Calculated properties

## MgAl2O4 spinel (space group Fd-3m), Gd on Al's site
r2SCAN results
number of unpaired electrons outside 4f shells in charge state +1: 1
number of unpaired electrons outside 4f shells in charge state 0: 0.0